## HfZrS2Te2 [P2/m], sheet, 2 layers
r²SCAN+rVV10 results
work function Φ: 5.14 eV

## Sn$_{2}$AuPd$_{8}$ [C2/m, no. 12]
GGA-PBEsol results
wavenumber of the lowest-lying optical phonon at the Brillouin zone centre (negative if imaginary): 72.43 cm^-1

## HgAg$_{2}$GeSTe$_{3}$ [Cm, no. 8], Se-for-S substitution, substituted fraction x = 1/4
r²SCAN+rVV10 results
ΔE$_{sub}$: 0.19 eV

## Y3Pt2Ni, (110) film, about 12 Å thick ({110} on the underlying cubic axes), with Co for the outermost Pt
HSE results
theoretical band gap: 0.00 eV

## Au$_{2}$PdMg$_{4}$ [R$\bar{3}$m, no. 166], (0001) surface plane, film thickness 7.3 Å
HSEsol results
remark: doubtful: it includes the strain energy of another functional's geometry
surface energy: 0.88 J/m^2

## TiZr$_{2}$S$_{4}$Se$_{2}$ [Cm, no. 8]
rev-vdW-DF2 results
enthalpy of formation: -1.50 eV per atom

## Rb2PbSnF6 [R3], Cl_{F} defect (next to 1 Sn), 1/24 substitution
HSE results
theoretical width of the largest electronic gap close to E$_{F}$: 4.721 eV
theoretical HOMO-LUMO energy gap ΔE$_{HL}$: 4.721 eV

## Sn$_{2}$InAu [R3m, no. 160]
rMS-RPBEl results
remark: doubtful: it includes the strain energy of another functional's geometry
enthalpy of formation: -0.10 eV per atom

## Ni$_{8}$Pt [I4/mmm, no. 139]
GGA-PBEsol results
transverse wave speed c$_{T}$ in a polycrystalline solid: 3.060 km s⁻¹
Debye temperature from elastic wave velocities: 458.3 K

## Ga$_{2}$PtZr [Pnma, no. 62]
HSE results
average DOS within approximately ±0.4 eV of the Fermi level: 0.166 states/eV per atom

## Al$_{3}$Co$_{3}$Ru$_{3}$Zr$_{2}$Hf [Imm2, no. 44]
PET-OMat-S (machine-learned potential) results
bulk modulus B: 180 GPa

## thiospinel Rh$_{2}$FeS$_{4}$
r²SCAN results
power reflection coefficient at 589 nm: 48.79 %
n at 589 nm: 3.141
extinction coefficient at 589 nm: 2.718
n at 193 nm: 1.623
extinction coefficient at 193 nm: 1.657